{"formula": "titanium monocarbide", "sg": "Fm-3m, no. 225", "case": "Ar in an interstitial position (Ar_{i}), another low site, Ar takes a site of C and pushes that atom out, Ar next to 6 Ti and 13 C, host C displaced off the lattice sites, 0.06 Å from the nearest ideal C site", "xc": "PBEsol on rescaled r2SCAN geometries", "remark": "not checked against measurements; the lowest interstitial has a host atom off its site, which may take a high barrier to reach", "energy relative to the most stable r2SCAN site (Ar with 6 Ti and 4 C neighbors, host C displaced off the lattice sites) excluding zero-point energy [eV]": 0.33}
{"formula": "trimolybdenum silicide", "sg": "Pm-3n, no. 223", "case": "Cl in an interstitial position (Cl_{i}), another low site, Cl next to 1 Si and 3 Mo, 1.39 Å from the nearest ideal Si site", "xc": "r2SCAN+rVV10 on rescaled r2SCAN geometries", "remark": "not checked against measurements", "energy relative to the most stable r2SCAN site (Cl with 1 Si and 3 Mo neighbors) excluding zero-point energy [eV]": 0.07}
{"formula": "titanium monosilicide", "sg": "Pnma, no. 62", "case": "Br in an interstitial position (Br_{i}), another low site, Br takes a site of Si and pushes that atom out, Br next to 5 Ti and 2 Si, host Si displaced off the lattice sites, 0.59 Å from the nearest ideal Si site", "xc": "PBEsol on rescaled r2SCAN geometries", "remark": "not checked against measurements; the lowest interstitial has a host atom off its site, which may take a high barrier to reach; the small cell strains the interstitial, raising its energy", "energy relative to the most stable r2SCAN site (Br with 5 Ti and 2 Si neighbors, host Si displaced off the lattice sites) excluding zero-point energy [eV]": 0.03}